Task: estimate the optB86b-vdW on r2SCAN geometries result for Li_Ta in tantalum(III) nitride [P-62m] (the lowest of the inequivalent sites) (remark: not checked against measurements; may not be converged with the cell's size).
Answer: solution energy of Li relative to bulk Li and bulk Ta 0.66 eV

Q: What does PBEsol on r2SCAN geometries give for Mg_Mo in molybdenum monocarbide [P-6m2] (remark: not checked against measurements)?
A: The solution energy of Mg relative to bulk Mg and bulk Mo is 3.72 eV.

Task: estimate the r2SCAN meta-GGA result for S_i in TiAlN2 [I41/amd] (most stable site, S takes a site of N and pushes that atom out, S next to 3 Al and 3 Ti and 2 N, host N displaced off the lattice sites, S taken from H2S with release of H2) (remark: not checked against measurements; the small cell strains the interstitial, raising its energy).
Answer: solution energy without ZPE correction 6.43 eV and zero-point-corrected energy of solution ΔE_sol 6.37 eV

Task: estimate the RPBE on r2SCAN geometries result for Os_O in iridium(IV) oxide [P42/mnm] (rich limits set by the pure elements or spontaneous vacancies, ignoring other compounds) (remark: not checked against measurements).
Answer: dissolution energy of Os from bulk Os (Ir-rich) 5.57 eV and dissolution energy of Os from bulk Os (O-rich) 6.48 eV

Q: What does r2SCAN meta-GGA give for In_Hf in hafnium(III) nitride [Fm-3m] (rich limits set by the pure elements or spontaneous vacancies, ignoring other compounds) (remark: not checked against measurements)?
A: The dissolution energy of In from bulk In (Hf-rich) is 4.65 eV and the dissolution energy of In from bulk In (N-rich) is 3.77 eV.

Q: What does r2SCAN meta-GGA give for bismuth substituting for aluminum in hexagonal AlTi₂C [No. 194] (remark: not checked against measurements)?
A: The solution energy of Bi relative to bulk Bi and bulk Al is -0.10 eV.

Task: estimate the RPBE on r2SCAN geometries result for La_Nb in niobium trialuminide [I4/mmm] (rich limits set by the pure elements or spontaneous vacancies, ignoring other compounds) (remark: not checked against measurements).
Answer: dissolution energy of La from bulk La (Nb-rich) 2.70 eV and dissolution energy of La from bulk La (Al-rich) 1.02 eV

Task: estimate the rev-vdW-DF2 on r2SCAN+rVV10 geometries result for one He atom in a-Hf2Si2O5N2 (at one cell's lowest site, centred 2.69 Å from the nearest atom of the undisturbed glass, closest contact He to O 2.70 Å) (remark: not checked against measurements; a learned potential made the glass).
Answer: incorporation energy E_inc (free-gas reference, negative means bound) 0.00 eV

Q: What does r2SCAN on r2SCAN+rVV10 geometries give for one HF molecule in silicon-rich hydrogenated amorphous silicon nitride (SiN:H) with 13% H (modelled as Si52N56H16) (at one cell's lowest site, centred 2.36 Å from the nearest atom of the undisturbed glass, closest contact H to N 1.64 Å) (remark: not checked against measurements; the glass is a bond-switching model; for the intact gas, which may also react with the glass)?
A: The incorporation energy E_inc (free-gas reference, negative means bound) is -0.38 eV.

Q: What does r2SCAN meta-GGA give for Cd on Al's site in OsAl [Pm-3m] (rich limits set by the pure elements or spontaneous vacancies, ignoring other compounds) (remark: not checked against measurements)?
A: The dissolution energy of Cd from bulk Cd (Os-rich) is 2.66 eV and the dissolution energy of Cd from bulk Cd (Al-rich) is 3.54 eV.

Task: estimate the PBEsol on rescaled r2SCAN geometries result for N trapped at a vacancy of Al in vanadium aluminium carbide [P63/mmc] (N next to 2 Al and 2 V, including the vacancy's formation, N taken from NH3 with release of H2, removed Al referred to the pure element) (remark: not checked against measurements).
Answer: solution energy without ZPE correction 3.11 eV and zero-point-corrected dissolution energy (zero-point term from r²SCAN) 2.69 eV

Q: What does PBE0-D3(BJ) on r2SCAN+rVV10 geometries give for one CO molecule in a-As2Se3 (at one cell's lowest site, centred 3.2 Å from the nearest atom of the undisturbed glass, closest contact O to As 3.23 Å) (remark: not checked against measurements; a learned potential made the glass)?
A: The incorporation energy E_inc (free-gas reference, negative means bound) is -0.28 eV.

Task: estimate the PBEsol on r2SCAN geometries result for Bi_Si in titanium carbosilicide [P63/mmc] (remark: not checked against measurements).
Answer: solution energy of Bi relative to bulk Bi and bulk Si 1.24 eV

Task: estimate the PBEsol on r2SCAN geometries result for Ru interstitial in a-Sc2O3 (charge +4, Fermi level at mid-gap, mean over cells' lowest sites) (remark: not checked against measurements; a learned potential made the glass).
Answer: dissolution energy relative to bulk Ru 3.83 eV and E_sol vs. isolated Ru atom -3.94 eV

Q: What does RPBE on r2SCAN geometries give for Ge on C's site in WC [P-6m2] (remark: not checked against measurements)?
A: The Ge impurity formation energy, referenced to bulk Ge and diamond is 4.72 eV.

Q: What does optB86b-vdW on r2SCAN geometries give for Ni_Au in gold dialuminide [Fm-3m] (rich limits set by the pure elements or spontaneous vacancies, ignoring other compounds) (remark: not checked against measurements)?
A: The dissolution energy of Ni from bulk Ni (Au-rich) is -0.18 eV and the dissolution energy of Ni from bulk Ni (Al-rich) is -1.50 eV.

Q: What does PBEsol on r2SCAN geometries give for Mg_Al in Ta2AlC [P63/mmc] (remark: not checked against measurements)?
A: The solution energy of Mg relative to bulk Mg and bulk Al is 0.94 eV.